With Boltzmann equation in r²SCAN+rVV10, we obtain for Be2ZnTe3 (I-4m2) (temperature: 300) a mean phonon thermal conductivity κph at 300 K calculated using r2SCAN with van der Waals corrections of 21.4 W/(m K), a worst-direction phonon thermal conductivity kph at 300 K (Boltzmann transport, r2SCAN) of 15.20 W/(m K), an anisotropy factor κ_lat(max)/κ_lat(min) at T = 300 K from the BTE with the r2SCAN meta-GGA of 1.62, a ⟨Γ/ω⟩ (phonon BTE, r2SCAN, 300 K) of 0.52 % and a ratio of coherence conductivity κc to total lattice thermal conductivity κL at 300 K (BTE with the r2SCAN functional) of 0.31 %.

With Boltzmann equation in r²SCAN+rVV10, we obtain for antifluorite beryllium carbide (temperature: 300) a mean phonon thermal conductivity κph at 300 K calculated using r2SCAN with van der Waals corrections of 113.0 W/(m K), a worst-direction phonon thermal conductivity kph at 300 K (Boltzmann transport, r2SCAN) of 112.60 W/(m K), an anisotropy factor κ_lat(max)/κ_lat(min) at T = 300 K from the BTE with the r2SCAN meta-GGA of 1.00, a ⟨Γ/ω⟩ (phonon BTE, r2SCAN, 300 K) of 0.44 % and a ratio of coherence conductivity κc to total lattice thermal conductivity κL at 300 K (BTE with the r2SCAN functional) of 0.63 %. When it is measured, the thermal conductivity is 0.209 W/(cm K) (298 to 898 K).